rock-salt plutonium monoantimonide, (001) face, t_film = 12.3 Å / PBEsol+SOC / total magnetic moment per atom 2.3 μB/atom
Cu₄Ni₂Co [Immm] / DFT-r2SCAN / total magnetic moment per atom 0.4 μB/atom
Pd₈VTi₃ [C2/m] / DFT-HSE06 / total magnetic moment per atom 0.1 μB/atom
FeRbCs₂F₆ [Fm3̄m], (110) face, t_film = 9.7 Å / HISS / total magnetic moment per atom 0.5 μB/atom